DFT results

| compound | space group | functional | remark | mixing energy relative to CrGeO4 and VGeO4 in the I41md structure [meV/atom] |
|---|---|---|---|---|
| VCrGe2O8 | Imm2 | WC | doubtful: it includes the strain energy of another functional's geometry | -3.668 |